Computed values

transition-state theory on rev-vdW-DF2//r²SCAN+rVV10 gives the reaction O-Zr(NMe2)3* + H2 → O-ZrH(NMe2)2* + HNMe2 (co-reactant's ligand exchange; following O-H* + Zr(NMe2)4 → O-Zr(NMe2)3* + HNMe2; the grafted Zr is bonded to one O and one OH of the surface) on α-cristobalite SiO2(101) with 4.9 single silanols per nm² (1.63 nm² cell) (remark: r2SCAN+rVV10 missed its lab check on barriers; the products lie above the transition state; the starting surface has a lower form) a lg(r/s⁻¹) per vacant site for reaction from the gas phase at 100 °C and 1 Torr of -8.1, a lg(r/s⁻¹) per vacant site for reaction from the gas phase at 200 °C and 1 Torr of -5.5, a lg(r/s⁻¹) per vacant site for reaction from the gas phase at 300 °C and 1 Torr of -3.9 and a lg(r/s⁻¹) per vacant site for reaction from the gas phase at 400 °C and 1 Torr of -2.7.